formula & space group & system & functional & remark & result \\
\hline
Re diffusion along the Σ3(112)[11̄0] symmetric tilt GB in bcc Mo & - & - & DFT-PBEsol & the same calculation in r2SCAN missed its lab check & energy difference between substitutional Re and the most stable state of Re there 0.00 eV; substitutional rhenium–molybdenum vacancy pair energy relative to the most stable rhenium state there 2.60 eV \\
C₂H₄* → CH₂CH* + H* step on the (101) face of Al/Cu-terminated θ-CuAl₂ & - & - & harmonic transition-state theory on RPBE//rev-vdW-DF2 & - & log10 of the forward rate constant in s⁻¹ at 200 °C 0.4; log10 of the forward rate constant in s⁻¹ at 300 °C 2.6; log10 of the forward rate constant in s⁻¹ at 400 °C 4.1; log10 of the site-normalized backward rate constant in s⁻¹ at unit coverages, 300 °C 1.5; log10 of the reactive sticking probability at 300 °C -14.9 \\
ZnSe (F-43m) with As replacing 3.12% of the Se atoms (6.9×10²⁰ cm⁻³) & - & neutral dopants arranged periodically, fixed undoped r2SCAN cell, without spin-orbit interaction & TASK on r²SCAN geometries & the same calculation in HSE06 missed its lab check & theoretical Δ(E_C − E_V) on doping for the host-like band edges -0.138 eV \\
GaN (gallium nitride) & - & Cd_Ga–Cd_Ga, q = +1, S = 3/2, approximately C1 symmetry & PBEsol on HSE06 geometries & - & total spin population on the Cd atoms 0.14 electrons; total spin population on the Ga atoms 0.02 electrons; total spin population on the N atoms 2.84 electrons \\
an intermediate of the gas-phase ligand exchange BBr3 + Al(N(CH3)2)3 → BBr2N(CH3)2 + Al(N(CH3)2)2Br & - & singlet, with both the old and the new bonds & ωB97X-D3(BJ) & - & entropy change from the isolated reactants at 298 K and 1 bar -193.2 J/(mol K); net charge of the first reactant fragment from Hirshfeld population analysis -0.12 e \\
β-Si₃N₄(0001) surface with 6.0 NH₂/nm² and 6.0 NH/nm² & - & reaction N-SiH(NMe2)2* + N → N-SiH(NMe2)(NMeCH2)* + NH (hydrogen abstraction by a radical; following N-H* + SiH(NMe2)3 → N-SiH(NMe2)2* + HNMe2; the grafted Si is bonded to one NH of the surface), lateral cell size 1.50 nm² & transition-state theory on HSE06-D3(BJ)//r²SCAN+rVV10 & not checked against measurements & log10 of the reaction rate per free site (s⁻¹) from the gas phase at 1 Torr and 100 °C 1.0; log10 of the reaction rate per free site (s⁻¹) from the gas phase at 1 Torr and 200 °C 1.8; log10 of the reaction rate per free site (s⁻¹) from the gas phase at 1 Torr and 300 °C 2.3; log10 of the reaction rate per free site (s⁻¹) from the gas phase at 1 Torr and 400 °C 2.7 \\
GaP (gallium phosphide) & - & Hᵢ–Cd_Ga, minimum-energy configuration at every charge state & DFT-r2SCAN & the pair may not be bound; not checked against measurements & charge-state transition level (0/2-) referenced to the VBM 1.66 eV; pressure coefficient of ε(0/-2) − E_V -17 meV/GPa; pressure dependence of the (0/-2) level depth below E_C, d(E_C − E_T)/dP -2 meV/GPa \\
free-standing (1̄11) slab of monoclinic (P21/c) Hf₀.₅Zr₀.₅O₂ with 6 cation layers & - & Hf and Zr in alternate planes, bare, doped with 1 La for Hf and 1 interstitial H per 44 Å² cell, dopants in the outermost cation layer & r²SCAN+rVV10 & not checked against measurements & dopant-induced mean bond-vector change of cation layer 1 (layers counted from the face near the dopants) 0.29 angstrom; dopant-induced mean bond-vector change of cation layer 2 (layers counted from the face near the dopants) 0.07 angstrom; dopant-induced mean bond-vector change of cation layer 3 (layers counted from the face near the dopants) 0.02 angstrom; dopant-induced mean bond-vector change of cation layer 4 (layers counted from the face near the dopants) 0.01 angstrom; dopant-induced mean bond-vector change of cation layer 5 (layers counted from the face near the dopants) 0.00 angstrom; dopant-induced mean bond-vector change of cation layer 6 (layers counted from the face near the dopants) 0.00 angstrom \\
MoP & P-6m2 & B migration by the interstitial mechanism, in the fastest direction, along [001] & PBEsol + harmonic transition-state theory on rescaled r²SCAN geometries and vibrations & not checked against measurements; most of the impurity would be trapped at vacancies, so a measured diffusivity would be lower & log10 of the diffusion coefficient in m²/s at 100 °C -17.7; log10 of the diffusion coefficient in m²/s at 400 °C -12.6; log10 of the diffusion coefficient in m²/s at 800 °C -10.3; diffusion E_a (local Arrhenius slope, 400 °C) 0.84 eV; log10 of the diffusion pre-exponential factor D_0 (m²/s) at 400 °C -6.3 \\
hydroxylated m-HfO₂(1̄11) with 2.3 terminal OH, 2.3 bridging OH and 2.3 H₂O per nm² & - & Ta atom (in C8H24N4Ta; bonded to 4 N, and to 2 O of the surface) of the adsorbed product of the step O-H* + Ta(NMe2)5 → O-Ta(NMe2)4* + HNMe2, θ = 0.76 nm⁻² & PBEsol ΔSCF on r²SCAN+rVV10 geometries & not checked against measurements; the product may have lower forms; less sure for a transition metal in a compound & Ta 4f7/2 core-level binding-energy shift relative to Ta with 5 N neighbours in gaseous PDMAT 0.75 eV \\
GaAs(110), with one OH on each top Ga and one H on each top As & - & reaction O-H* + TiCl4 → O-TiCl3* + HCl (first ligand exchange), 1.35 nm² cell & transition-state theory on r²SCAN+rVV10 & this method missed its lab check on barriers; a lower path may exist & log10(k/s⁻¹) from the adsorbed state at 100 °C 6.5; log10(k/s⁻¹) from the adsorbed state at 200 °C 7.9; log10(k/s⁻¹) from the adsorbed state at 300 °C 8.8; log10(k/s⁻¹) from the adsorbed state at 400 °C 9.5 \\
reaction Ru(Me-amd)2(CO)2* → Ru(Me-amd)(CO)2* + Me-amd* on Ru(0001) precovered with 5.0 H per nm² & - & 1.59 nm² cell, Me-amd: N,N'-dimethylacetamidinate & RPBE//rev-vdW-DF2 & the search may have missed a lower arrangement of the layer; the clean surface was searched harder than the layer & ΔE_a,app (covered − clean), with gas-phase reference states 0.64 eV \\
SiH₃N(CH₃)₂* → SiH₂N(CH₃)₂* + H* step on Ni-terminated δ-Ni₂Si(100), indexed with b < a < c, at an Si precoverage of 13.4 nm⁻² & - & lateral cell area: 1.05 nm² & rev-vdW-DF2 & this method missed its lab check on clean surfaces' barriers; the surface itself rearranges; it binds differently on the clean surface & ΔE_a,app (covered − clean), with gas-phase reference states 1.62 eV \\
amorphous In-Ga-Zn-O (In:Ga:Zn = 2:1:1) & - & In atom (neighbours O at 2.11, 2.11, 2.11, 2.16 and 2.17 Å; nearest metal In at 3.06 Å; 4.85 Å from the defect) at an O vacancy with one H 2.0 Å away (charge 0; as H on metal; the missing O was bonded to 2 In and 2 Zn; the metals nearest to the vacant site are In at 2.1 Å, In at 2.2 Å, Zn at 2.2 Å, Zn at 2.4 Å and Zn at 3.4 Å) & HSE06 on r²SCAN geometries & a learned potential made the glass; it may ionize in a larger cell; this form is never the stable one in HSE06 & integrated s spin density within the atom's PAW sphere 0.004 electrons; p contribution to the atom's net spin in its projector augmented-wave (PAW) sphere 0.001 electrons; n_d↑ − n_d↓ in the atom's PAW sphere 0.000 electrons \\
uncovered (110) surface of SnO₂ with the rutile structure & - & ordered monolayer of the thiol C12H10S (R-SH → RS* + H*, R = biphenyl-4-yl, H* on a surface anion) & optB88-vdW on rev-vdW-DF2 geometries & this kind of calculation missed its lab check; sensitive to the slab's thickness & packing density with the lowest energy per molecule among 2.33, 3.11 and 4.66 2.33 molecules/nm² \\
MgZnO2 (Pmc21) with In on 6.25% of the Zn sites (1.3×10²¹ cm⁻³) & - & ordered alloy, periodic array of neutral dopants, at the undoped r2SCAN lattice, no spin-orbit coupling & TASK on r²SCAN geometries & not checked against measurements & cell volume times rms matrix element of the dopant potential between conduction states separated by 0.74 Å⁻¹ and lying 1.26 eV from the band edge 220 eV Å³ \\
bond scission of adsorbed CH₃C(CH₃)OH that gives CH₃C(CH₂)OH* and H* on platinum (111) & - & - & rev-vdW-DF2 & this method missed its lab check & activation energy from the adsorbed reactant 0.71 eV \\
GaSb (gallium antimonide) & F4̄3m & under equibiaxial tensile strain in the (110) plane, relaxed along the normal & DFT-r2SCAN & not checked against measurements & theoretical strength σ_th under biaxial loading (first maximum of true stress vs. strain) 9.12 GPa; engineering strain at the ideal biaxial strength 16 %; ideal strength normalized by the biaxial modulus 0.078 \\
InP (indium phosphide) & - & Inᵢ, minimum-energy configuration at every charge state & DFT-r2SCAN & - & charge-state transition level (3+/2+) referenced to the VBM 0.34 eV; pressure coefficient of ε(+3/+2) − E_V -12 meV/GPa; pressure dependence of the (+3/+2) level depth below E_C, d(E_C − E_T)/dP 98 meV/GPa \\
Al3 Ni2 & P3̄m1 & Ti_Al, most stable of the symmetry-inequivalent sites & DFT-r2SCAN & not checked against measurements & defect formation energy of dissolved Ti, chemical potentials fixed by bulk Ti and bulk Al 0.70 eV \\
rutile (titanium dioxide) & - & Pd_Ti, charge +1, spin 1/2, about C1 symmetry, nucleus: O with 2 Ti at 1.93 to 1.97 Å and 1 Pd at 1.96 Å, 3.89 Å from the atom with the most spin & r²SCAN on HSE06 geometries & a lower, rearranged state exists & ¹⁷O quadrupole coupling constant -5.97 MHz; atomic spin population (Voronoi partitioning) 0.044 electrons \\
amorphous In-Zn oxide (In:Zn = 5:1) & - & H atom (neighbours In at 1.82 Å (which has 5 O); nearest O at 2.61 and 2.76 Å) at an O vacancy holding one H (charge -1; as H on metal; the missing O was bonded to 3 In; nearest metals In at 1.7 Å, In at 1.9 Å, In at 2.3 Å, Zn at 3.0 Å and In at 3.8 Å) & LAK on r²SCAN geometries & such values missed their lab check, which had only other elements; a learned potential made the glass; it may ionize in a larger cell; metals trap two of the electrons, and in HSE06 such forms are almost never as stable as charge +1 & ²H C_Q 0.044 MHz; electric field gradient asymmetry parameter 0.04 \\
decomposition of chemisorbed or physisorbed CH₂CCH to surface-bound CHCCH and H on N/Ti-terminated TiN(100) & - & - & harmonic transition-state theory on optB88-vdW//rev-vdW-DF2 & the same calculation in rev-vdW-DF2 missed its lab check on barriers & log10 of the forward rate constant in s⁻¹ at 200 °C -6.7; log10 of the forward rate constant in s⁻¹ at 300 °C -3.3; log10 of the forward rate constant in s⁻¹ at 400 °C -0.9; log10 of the site-normalized backward rate constant in s⁻¹ at unit coverages, 300 °C 6.2 \\
gaseous Nb(NtBu)F2 & - & name: (tert-butylimido)difluoroniobium & binary-encounter-Bethe (BEB) theory on G0W0 levels//ωB97X-D3(BJ) & not checked against measurements & total cross section for ionization by electron impact at 10 eV 0.214 Å²; total cross section for ionization by electron impact at 12 eV 0.816 Å²; total cross section for ionization by electron impact at 15 eV 2.47 Å²; total cross section for ionization by electron impact at 20 eV 6.89 Å²; total cross section for ionization by electron impact at 30 eV 13.3 Å²; total cross section for ionization by electron impact at 50 eV 18.9 Å² \\
a single Ge adatom on Ta(100) & - & - & transition-state theory on RPBE with r²SCAN+rVV10's prefactor & the same calculation in r2SCAN+rVV10 missed its lab check on barriers; the prefactor is assumed, and may be tenfold off & adatom-surface atom exchange rate per path at 25 °C 1.4e-26 s⁻¹; adatom-surface atom exchange rate per path at 100 °C 8e-19 s⁻¹; adatom-surface atom exchange rate per path at 250 °C 5.4e-10 s⁻¹; adatom-surface atom exchange rate per path at 400 °C 4.2e-05 s⁻¹ \\
one S atom on free-standing graphene with a single C vacancy whose 3 rim atoms are replaced by N & - & at the transition state for permeation & r²SCAN+rVV10 & bonds of the sheet break open & sheet distortion energy ΔE_dist 3.98 eV; M_tot (spin) 1 μB \\
amorphous ternary oxide containing indium and zinc in a mole ratio of 1 to 5 & - & O atom (bonded to 1 In and 3 Zn at 1.89 to 2.16 Å), no defects, quench #4 & HSE06 on r²SCAN geometries & such values missed their lab check; a learned potential made the glass & ¹⁷O quadrupole coupling C_Q (eQV_zz/h) 2.36 MHz \\
gaseous SiHMe(OEt) & - & name: ethoxohydrido(methyl)silicon & binary-encounter-Bethe (BEB) theory on G0W0 levels//ωB97X-D3(BJ) & not checked against measurements & electron impact energy at maximum σ_ion 72 eV \\
splitting of the Ge–Ge bond of the SiGe model cluster Ge(SiH₃)₂(OH)-GeH₃ in water with HF₂⁻ as the etching species & - & microsolvated by 3 additional H2O, c(etchant) = 1 mol/L, direct path without an adduct & r²SCAN-D4/SMD//B3LYP-D4 & this method missed its lab check; the change with temperature is unreliable; ωB97M-V's barriers for Ge and SiGe are far above those from measured etch rates & lg(k/s⁻¹) per bond from Eyring theory at 80 °C and c(etchant) = 1 mol/L -6.7 \\
a shorted capacitor of polar (Pca21) Hf0.5Zr0.5O2 (001) between Ta-ended TaN(111) electrodes & - & 8 cation planes thick, ordered alloy, rock-salt TaN strained to fit the film, abrupt single-domain model, polarization counted from cubic fluorite, with 1 O removed for each outermost cation at its top interface, polarized toward the top interface, at the interface that the polarization points toward & r²SCAN+rVV10 & not checked against measurements; an electrode reconstructed; the film reconstructed here & areal density of contacts between zirconium in the film and tantalum in the electrode 17.7 per nm²; minimum distance between Zr in the film and Ta in the electrode 2.79 angstrom; ⟨d⟩ of Zr(film)–Ta(electrode) contacts 3.42 angstrom; areal density of contacts between hafnium in the film and tantalum in the electrode 15.1 per nm²; minimum distance between Hf in the film and Ta in the electrode 2.88 angstrom; ⟨d⟩ of Hf(film)–Ta(electrode) contacts 3.30 angstrom \\
wurtzite ZnO & P63mc & Te on O's site, net spin 0 μB at charge +4 and 1 μB at charge +3, in a metastable form at charge +3 & r²SCAN + one-dimensional multiphonon theory with HSE06 coupling & the same atoms are lower as another defect; one charge is never the lowest (negative U); an unsure charge correction; one vibration describes it poorly; one charge would lose its carrier to a band; from an extrapolated curve; other routes probably dominate; such values missed their lab check badly, and real capture can be far faster & electron trapping cross-section at room temperature, direct multiphonon mechanism, trap charge +4 before capture 7.8e-18 cm² \\
sphalerite (zinc sulfide) & - & La_Zn & DFT-r2SCAN & - & Bader charge of the La atom in charge state +1 1.88 e \\